Compound & Symmetry & Method & Electrons per atom (filled shells, Ti 3d) & Band centre from the Fermi level (filled shells, Ti 3d) [eV] & Electrons per atom (filled shells, C 2p) & Band centre from the Fermi level (filled shells, C 2p) [eV] & Electrons per atom (filled shells, O 2p) & Band centre from the Fermi level (filled shells, O 2p) [eV] \\
\hline
Ti5C4O & C2/m & r2SCAN & 2.7 & -3.68 & 3.4 & -3.60 & 5.0 & -6.56 \\